SrZrN2 (space group #166), holes in the valence band / r2SCAN+SOC (remark: The undoped crystal's own electrons and holes change the coefficient by 10 μV/K or more up to 10¹⁸ per cm³ at 600 K and up to 10¹⁹ at 900 K, and the second set's often at heavier doping and lower temperature too. Those values, of which some even have their sign reversed, hang on the gap, and on giving electrons and holes the same relaxation time. r2SCAN usually makes a gap too narrow. HSE06 gives these bands a gap of 1.15 eV) / Seebeck coefficient α for a doping density of 1e+18/cm³ at 900 K -95 uV/K / Seebeck coefficient α for a doping density of 1e+19/cm³ at 900 K 366 uV/K / Seebeck coefficient α for a doping density of 1e+20/cm³ at 900 K 289 uV/K / Seebeck coefficient α for a doping density of 1e+21/cm³ at 900 K 159 uV/K
antiperovskite Mg3BiN, CB electrons / HSE06+SOC / Seebeck coefficient α for a doping density of 1e+18/cm³ at 900 K -482 uV/K / Seebeck coefficient α for a doping density of 1e+19/cm³ at 900 K -353 uV/K / Seebeck coefficient α for a doping density of 1e+20/cm³ at 900 K -178 uV/K
elpasolite-type (NH4)2NaAlF6, CB electrons / HSE06+SOC / Seebeck coefficient α for a doping density of 1e+18/cm³ at 900 K -556 uV/K / Seebeck coefficient α for a doping density of 1e+19/cm³ at 900 K -359 uV/K / Seebeck coefficient α for a doping density of 1e+20/cm³ at 900 K -173 uV/K
Tl2GeS3 (space group P-1), electrons / r2SCAN+SOC / Seebeck coefficient α for a doping density of 1e+18/cm³ at 900 K -695 uV/K / Seebeck coefficient α for a doping density of 1e+19/cm³ at 900 K -497 uV/K / Seebeck coefficient α for a doping density of 1e+20/cm³ at 900 K -303 uV/K / Seebeck coefficient α for a doping density of 1e+21/cm³ at 900 K -123 uV/K
AgNbO3 (space group #63), CB electrons / r2SCAN+SOC / Seebeck coefficient α for a doping density of 1e+18/cm³ at 900 K -708 uV/K / Seebeck coefficient α for a doping density of 1e+19/cm³ at 900 K -512 uV/K / Seebeck coefficient α for a doping density of 1e+20/cm³ at 900 K -319 uV/K / Seebeck coefficient α for a doping density of 1e+21/cm³ at 900 K -144 uV/K
ordered Ge0.4375Si0.5625 (space group #6), CB electrons / HSE06+SOC / Seebeck coefficient α for a doping density of 1e+18/cm³ at 900 K -584 uV/K / Seebeck coefficient α for a doping density of 1e+19/cm³ at 900 K -442 uV/K / Seebeck coefficient α for a doping density of 1e+20/cm³ at 900 K -254 uV/K / Seebeck coefficient α for a doping density of 1e+21/cm³ at 900 K -104 uV/K
InNbO4 (space group #30), holes in the valence band / HSE06+SOC / Seebeck coefficient α for a doping density of 1e+18/cm³ at 900 K 814 uV/K / Seebeck coefficient α for a doping density of 1e+19/cm³ at 900 K 616 uV/K / Seebeck coefficient α for a doping density of 1e+20/cm³ at 900 K 418 uV/K / Seebeck coefficient α for a doping density of 1e+21/cm³ at 900 K 226 uV/K
Ga4TiO8 (space group C2/m), holes / r2SCAN+SOC (remark: The holes are so heavy that they may hop rather than move in bands, which the calculation assumes) / Seebeck coefficient α for a doping density of 1e+18/cm³ at 900 K 856 uV/K / Seebeck coefficient α for a doping density of 1e+19/cm³ at 900 K 658 uV/K / Seebeck coefficient α for a doping density of 1e+20/cm³ at 900 K 460 uV/K / Seebeck coefficient α for a doping density of 1e+21/cm³ at 900 K 266 uV/K
SrLa3MgAlO8 (space group #38), CB electrons / r2SCAN+SOC / Seebeck coefficient α for a doping density of 1e+18/cm³ at 900 K -574 uV/K / Seebeck coefficient α for a doping density of 1e+19/cm³ at 900 K -377 uV/K / Seebeck coefficient α for a doping density of 1e+20/cm³ at 900 K -189 uV/K / Seebeck coefficient α for a doping density of 1e+21/cm³ at 900 K -56 uV/K
Ca(PF6)F (space group #2), holes in the valence band / r2SCAN+SOC (remark: The holes are so heavy that they may hop rather than move in bands, which the calculation assumes) / Seebeck coefficient α for a doping density of 1e+18/cm³ at 900 K 888 uV/K / Seebeck coefficient α for a doping density of 1e+19/cm³ at 900 K 689 uV/K / Seebeck coefficient α for a doping density of 1e+20/cm³ at 900 K 491 uV/K / Seebeck coefficient α for a doping density of 1e+21/cm³ at 900 K 291 uV/K
YBiO3 (space group C2/m), holes / r2SCAN+SOC / Seebeck coefficient α for a doping density of 1e+18/cm³ at 900 K 765 uV/K / Seebeck coefficient α for a doping density of 1e+19/cm³ at 900 K 566 uV/K / Seebeck coefficient α for a doping density of 1e+20/cm³ at 900 K 368 uV/K / Seebeck coefficient α for a doping density of 1e+21/cm³ at 900 K 173 uV/K
ordered Mg0.5Zn0.5SiAs2 (space group #82), CB electrons / HSE06+SOC / Seebeck coefficient α for a doping density of 1e+18/cm³ at 900 K -625 uV/K / Seebeck coefficient α for a doping density of 1e+19/cm³ at 900 K -429 uV/K / Seebeck coefficient α for a doping density of 1e+20/cm³ at 900 K -253 uV/K / Seebeck coefficient α for a doping density of 1e+21/cm³ at 900 K -110 uV/K
Sc2S3 (space group #12), holes in the valence band / r2SCAN+SOC / Seebeck coefficient α for a doping density of 1e+18/cm³ at 900 K 682 uV/K / Seebeck coefficient α for a doping density of 1e+19/cm³ at 900 K 490 uV/K / Seebeck coefficient α for a doping density of 1e+20/cm³ at 900 K 297 uV/K / Seebeck coefficient α for a doping density of 1e+21/cm³ at 900 K 133 uV/K
PdP2 (space group #15), CB electrons / HSE06+SOC / Seebeck coefficient α for a doping density of 1e+18/cm³ at 900 K -541 uV/K / Seebeck coefficient α for a doping density of 1e+19/cm³ at 900 K -418 uV/K / Seebeck coefficient α for a doping density of 1e+20/cm³ at 900 K -237 uV/K / Seebeck coefficient α for a doping density of 1e+21/cm³ at 900 K -105 uV/K
SrGe2 (space group #164), CB electrons / r2SCAN+SOC (remark: The undoped crystal's own electrons and holes change the coefficient by 10 μV/K or more up to 10²¹ per cm³ at 300 K, up to 10²¹ at 600 K and up to 10²¹ at 900 K, and the second set's often at heavier doping and lower temperature too. Those values hang on the overlap, and on giving electrons and holes the same relaxation time. r2SCAN can close a real gap. HSE06 gives these bands no gap) / Seebeck coefficient α for a doping density of 1e+18/cm³ at 900 K -41 uV/K / Seebeck coefficient α for a doping density of 1e+19/cm³ at 900 K -42 uV/K / Seebeck coefficient α for a doping density of 1e+20/cm³ at 900 K -51 uV/K / Seebeck coefficient α for a doping density of 1e+21/cm³ at 900 K -80 uV/K
Ag3HfF7 (space group Cm), electrons / r2SCAN+SOC / Seebeck coefficient α for a doping density of 1e+18/cm³ at 900 K -585 uV/K / Seebeck coefficient α for a doping density of 1e+19/cm³ at 900 K -387 uV/K / Seebeck coefficient α for a doping density of 1e+20/cm³ at 900 K -198 uV/K / Seebeck coefficient α for a doping density of 1e+21/cm³ at 900 K -62 uV/K
Hg3SeS2 (space group #36), CB electrons / HSE06+SOC / Seebeck coefficient α for a doping density of 1e+18/cm³ at 900 K -133 uV/K / Seebeck coefficient α for a doping density of 1e+19/cm³ at 900 K -111 uV/K
AgCuZnGeTe4 (space group #82), holes in the valence band / r2SCAN+SOC (remark: The undoped crystal's own electrons and holes change the coefficient by 10 μV/K or more up to 10²⁰ per cm³ at 300 K, up to 10²⁰ at 600 K and up to 10²⁰ at 900 K, and the second set's often at heavier doping and lower temperature too. Those values, of which some even have their sign reversed, hang on the overlap, and on giving electrons and holes the same relaxation time. r2SCAN can close a real gap. HSE06 gives these bands a gap of 0.19 eV) / Seebeck coefficient α for a doping density of 1e+18/cm³ at 900 K -8 uV/K / Seebeck coefficient α for a doping density of 1e+19/cm³ at 900 K -4 uV/K / Seebeck coefficient α for a doping density of 1e+20/cm³ at 900 K 29 uV/K / Seebeck coefficient α for a doping density of 1e+21/cm³ at 900 K 96 uV/K
ordered Mg0.5Hg0.5Se (space group #8), CB electrons / r2SCAN+SOC / Seebeck coefficient α for a doping density of 1e+18/cm³ at 900 K -388 uV/K / Seebeck coefficient α for a doping density of 1e+19/cm³ at 900 K -203 uV/K / Seebeck coefficient α for a doping density of 1e+20/cm³ at 900 K -74 uV/K
Cu2CdSnSe3S (space group #8), holes in the valence band / r2SCAN+SOC (remark: The undoped crystal's own electrons and holes change the coefficient by 10 μV/K or more up to 10¹⁹ per cm³ at 300 K, up to 10²⁰ at 600 K and up to 10²⁰ at 900 K, and the second set's often at heavier doping and lower temperature too. Those values, of which some even have their sign reversed, hang on the gap, and on giving electrons and holes the same relaxation time. r2SCAN usually makes a gap too narrow. HSE06 gives these bands a gap of 0.71 eV) / Seebeck coefficient α for a doping density of 1e+18/cm³ at 900 K -51 uV/K / Seebeck coefficient α for a doping density of 1e+19/cm³ at 900 K -13 uV/K / Seebeck coefficient α for a doping density of 1e+20/cm³ at 900 K 231 uV/K / Seebeck coefficient α for a doping density of 1e+21/cm³ at 900 K 159 uV/K
Ba2ZnF6 (space group #139), holes in the valence band / r2SCAN+SOC / Seebeck coefficient α for a doping density of 1e+18/cm³ at 900 K 852 uV/K / Seebeck coefficient α for a doping density of 1e+19/cm³ at 900 K 654 uV/K / Seebeck coefficient α for a doping density of 1e+20/cm³ at 900 K 455 uV/K / Seebeck coefficient α for a doping density of 1e+21/cm³ at 900 K 253 uV/K
KAsF6 (space group #148), CB electrons / HSE06+SOC / Seebeck coefficient α for a doping density of 1e+18/cm³ at 900 K -613 uV/K / Seebeck coefficient α for a doping density of 1e+19/cm³ at 900 K -416 uV/K / Seebeck coefficient α for a doping density of 1e+20/cm³ at 900 K -224 uV/K / Seebeck coefficient α for a doping density of 1e+21/cm³ at 900 K -74 uV/K
Ca2Ga2O5 (space group #46), holes in the valence band / HSE06+SOC / Seebeck coefficient α for a doping density of 1e+18/cm³ at 900 K 695 uV/K / Seebeck coefficient α for a doping density of 1e+19/cm³ at 900 K 497 uV/K / Seebeck coefficient α for a doping density of 1e+20/cm³ at 900 K 299 uV/K / Seebeck coefficient α for a doping density of 1e+21/cm³ at 900 K 109 uV/K
pyrochlore Pt2In2O7, CB electrons / r2SCAN+SOC / Seebeck coefficient α for a doping density of 1e+18/cm³ at 900 K -869 uV/K / Seebeck coefficient α for a doping density of 1e+19/cm³ at 900 K -671 uV/K / Seebeck coefficient α for a doping density of 1e+20/cm³ at 900 K -473 uV/K / Seebeck coefficient α for a doping density of 1e+21/cm³ at 900 K -278 uV/K
Ba2SiP2 (space group #14), holes in the valence band / r2SCAN+SOC (remark: The undoped crystal's own electrons and holes change the coefficient by 10 μV/K or more up to 10¹⁸ per cm³ at 600 K and up to 10¹⁹ at 900 K, and the second set's often at heavier doping and lower temperature too. Those values, of which some even have their sign reversed, hang on the gap, and on giving electrons and holes the same relaxation time. r2SCAN usually makes a gap too narrow. HSE06 gives these bands a gap of 0.80 eV) / Seebeck coefficient α for a doping density of 1e+18/cm³ at 900 K -137 uV/K / Seebeck coefficient α for a doping density of 1e+19/cm³ at 900 K 228 uV/K / Seebeck coefficient α for a doping density of 1e+20/cm³ at 900 K 251 uV/K / Seebeck coefficient α for a doping density of 1e+21/cm³ at 900 K 100 uV/K
PN2H (space group #19), holes in the valence band / r2SCAN+SOC / Seebeck coefficient α for a doping density of 1e+18/cm³ at 900 K 702 uV/K / Seebeck coefficient α for a doping density of 1e+19/cm³ at 900 K 504 uV/K / Seebeck coefficient α for a doping density of 1e+20/cm³ at 900 K 309 uV/K / Seebeck coefficient α for a doping density of 1e+21/cm³ at 900 K 143 uV/K
LaZr2F11 (space group #72), holes in the valence band / r2SCAN+SOC (remark: The holes are so heavy that they may hop rather than move in bands, which the calculation assumes) / Seebeck coefficient α for a doping density of 1e+18/cm³ at 900 K 859 uV/K / Seebeck coefficient α for a doping density of 1e+19/cm³ at 900 K 661 uV/K / Seebeck coefficient α for a doping density of 1e+20/cm³ at 900 K 463 uV/K / Seebeck coefficient α for a doping density of 1e+21/cm³ at 900 K 266 uV/K
CaIrIn4 (space group #51), holes in the valence band / HSE06+SOC / Seebeck coefficient α for a doping density of 1e+18/cm³ at 900 K 3 uV/K / Seebeck coefficient α for a doping density of 1e+19/cm³ at 900 K 2 uV/K / Seebeck coefficient α for a doping density of 1e+20/cm³ at 900 K 2 uV/K / Seebeck coefficient α for a doping density of 1e+21/cm³ at 900 K -1 uV/K
C2H2N8O3Pb (space group #15), holes in the valence band / r2SCAN+SOC / Seebeck coefficient α for a doping density of 1e+18/cm³ at 900 K 797 uV/K / Seebeck coefficient α for a doping density of 1e+19/cm³ at 900 K 599 uV/K / Seebeck coefficient α for a doping density of 1e+20/cm³ at 900 K 400 uV/K / Seebeck coefficient α for a doping density of 1e+21/cm³ at 900 K 200 uV/K
Sb3O4Cl (space group #13), holes in the valence band / HSE06+SOC / Seebeck coefficient α for a doping density of 1e+18/cm³ at 900 K 788 uV/K / Seebeck coefficient α for a doping density of 1e+19/cm³ at 900 K 590 uV/K / Seebeck coefficient α for a doping density of 1e+20/cm³ at 900 K 392 uV/K / Seebeck coefficient α for a doping density of 1e+21/cm³ at 900 K 192 uV/K
rock salt TbSb, holes in the valence band / HSE / Seebeck coefficient α for a doping density of 1e+18/cm³ at 900 K -12 uV/K / Seebeck coefficient α for a doping density of 1e+19/cm³ at 900 K -11 uV/K / Seebeck coefficient α for a doping density of 1e+20/cm³ at 900 K -10 uV/K / Seebeck coefficient α for a doping density of 1e+21/cm³ at 900 K 12 uV/K
SbSe (space group #44), holes in the valence band / HSE06+SOC / Seebeck coefficient α for a doping density of 1e+18/cm³ at 900 K -4 uV/K / Seebeck coefficient α for a doping density of 1e+19/cm³ at 900 K 17 uV/K / Seebeck coefficient α for a doping density of 1e+20/cm³ at 900 K 128 uV/K / Seebeck coefficient α for a doping density of 1e+21/cm³ at 900 K 87 uV/K